Calculated properties

vapor-phase ligand metathesis of PtF6 with AlCl3 giving PtClF5 and AlCl2F by ωB97X-D3(BJ) => new Pt–Cl bond length in the first product 2.23 angstrom, Mayer bond order of the new Pt-Cl bond in the first product 0.96, Hirshfeld charge of Pt in the first product 0.91 e, Al–F internuclear separation for the new bond in the second-listed product 1.64 angstrom, Mayer bond order of the new Al-F bond in the second product 1.15, Hirshfeld charge of the aluminum atom in the second product 0.64 e
PtCl2(CO)2···HN(CH3)2 reactant complex on the gas-phase protonolysis pathway to Pt(N(CH3)2)Cl(CO)2 + HCl, multiplicity: singlet by ωB97X-D3(BJ) => length of the Pt–Cl bond that is cleaved in the reaction 2.31 angstrom, MBO of the Pt–Cl bond that breaks in the reaction 0.76, length of the H–N bond that is cleaved in the reaction 1.01 angstrom, MBO of the H–N bond that breaks in the reaction 0.95, d(Pt–N) for the bond formed by the reaction 2.71 angstrom, Pt–N Mayer BO (bond made in the reaction) 0.04
gaseous PtCl2⁻, doublet, anion of: platinum dichloride by ωB97X-D3(BJ) => distance from central Pt to ligand Cl 2.259 angstrom, Cl–Pt–Cl angle 180 degrees
protolysis reaction PtCl2(CO)2(g) + (CH3)3CNH2(g) → Pt((CH3)3CNH)Cl(CO)2(g) + HCl(g) by ωB97X-D3(BJ) => length of the reacting Pt–Cl bond in the first reactant 2.28 angstrom, MBO of the reacting Pt–Cl bond in reactant 1 0.81, atomic charge of Pt in the first reactant from Hirshfeld population analysis 0.33 e, internuclear distance of the reacting H–N bond in the second reactant 1.02 angstrom, MBO(H–N) for the reacting bond in the second reactant 0.99
vapor-phase ligand metathesis of PtCl2(CO)2 with AlH(CH3)2 giving PtHCl(CO)2 and Al(CH3)2Cl by ωB97X-D3(BJ) => length of the reacting Pt–Cl bond in the first reactant 2.28 angstrom, MBO of the reacting Pt–Cl bond in reactant 1 0.81, atomic charge of Pt in the first reactant from Hirshfeld population analysis 0.33 e, internuclear distance of the reacting Al–H bond in the second reactant 1.59 angstrom, MBO(Al–H) for the reacting bond in the second reactant 0.94, charge on the aluminum centre in the second reactant by Hirshfeld partitioning 0.55 e
exit-channel complex of the gas-phase PtCl2(CO)2 + AlH(CH3)2 → PtHCl(CO)2 + Al(CH3)2Cl ligand exchange, multiplicity: singlet by ωB97X-D3(BJ) => length of the Pt–Cl bond that is cleaved in the reaction 3.21 angstrom, MBO of the Pt–Cl bond that breaks in the reaction 0.12, length of the Al–H bond that is cleaved in the reaction 3.62 angstrom, MBO of the Al–H bond that breaks in the reaction 0.00, d(Pt–H) for the bond formed by the reaction 1.57 angstrom, Pt–H Mayer BO (bond made in the reaction) 0.85
gaseous PtCl2(tmeda), tmeda: tetramethylethylenediamine by PBE0-D3(BJ) => distance from the central Pt to the ligand Cl atom 2.276 angstrom, distance from the central Pt to the ligand N atom 2.089 angstrom, q(Pt) of the central atom, IAO 0.53 e, net atomic charge of the central platinum atom by Bader partitioning 0.61 e
gaseous PtCl3⁺, singlet, cation of: platinum trichloride by ωB97X-D3(BJ) => distance from central Pt to ligand Cl 2.111 angstrom, Cl–Pt–Cl angle 120 degrees
gaseous PtCl2⁺, quartet, cation of: platinum dichloride by ωB97X-D3(BJ) => distance from central Pt to ligand Cl 2.132 angstrom, Cl–Pt–Cl angle 180 degrees
protonolysis reaction PtCl2(CO)2(g) + N2H4(g) → Pt(NH2NH)Cl(CO)2(g) + HCl(g) by ωB97X-D3(BJ) => length of the reacting Pt–Cl bond in the first reactant 2.28 angstrom, MBO of the reacting Pt–Cl bond in reactant 1 0.81, atomic charge of Pt in the first reactant from Hirshfeld population analysis 0.33 e, internuclear distance of the reacting H–N bond in the second reactant 1.02 angstrom, MBO(H–N) for the reacting bond in the second reactant 0.99
gaseous PtCl4, name: platinum tetrachloride by ωB97X-D3(BJ) => distance from central Pt to ligand Cl 2.216 angstrom, smallest angle subtended at platinum by two bonded chlorine atoms 90 degrees, maximum Cl-Pt-Cl angle 180 degrees